First-principles data

1T-TiSe2, orbitals: Se Ti / r²SCAN+rVV10 / relative contribution of selenium s orbitals to the Fermi-level density of states of an unsupported layer: 1 % / Se p contribution to the monolayer DOS at the Fermi level: 23 % / relative contribution of titanium s orbitals to the Fermi-level density of states of an unsupported layer: 1 % / Ti d contribution to the monolayer DOS at the Fermi level: 73 %